Calculated properties

At the r2SCAN+rVV10 level, a Ta atom (bonded to 5 F and H) of intact adsorbed TaF5 on 2×1-reconstructed Si(100) slab with both atoms of every dimer singly H-terminated (coverage 0.85 × 10¹⁴ cm⁻²) shows a length of the shortest tantalum–fluorine bond of 1.84 Å, a largest bond length d(Ta–F) of 1.89 Å, a Ta–H bond length of 2.10 Å and a vertical distance above the highest heavy atom of the adsorbate-free surface of 2.6 Å.
At the r2SCAN+rVV10 level, a Ta atom (bonded to 5 F, and to O of the surface) of intact adsorbed TaF5 on hydroxylated (0001) surface of α-Al2O3 with a bridging OH density of 15.3 nm⁻² (coverage 0.73 × 10¹⁴ cm⁻²) (remark: a bond of the surface opens) shows a length of the shortest tantalum–fluorine bond of 1.86 Å, a largest bond length d(Ta–F) of 1.92 Å, a r(Ta_ads–O_surf) of 2.10 Å and a vertical distance above the highest heavy atom of the adsorbate-free surface of 2.5 Å.
According to r2SCAN+rVV10, a Ta atom (bonded to 5 F, and to O of the surface) of intact adsorbed TaF5 on Ru(0001) with one hcp-bound O atom per four top-layer Ru atoms (2×2 periodicity) (coverage 0.99 × 10¹⁴ cm⁻²) has a length of the shortest tantalum–fluorine bond of 1.85 Å, a largest bond length d(Ta–F) of 2.01 Å, a r(Ta_ads–O_surf) of 2.09 Å and a vertical distance above the highest heavy atom of the adsorbate-free surface of 2.0 Å.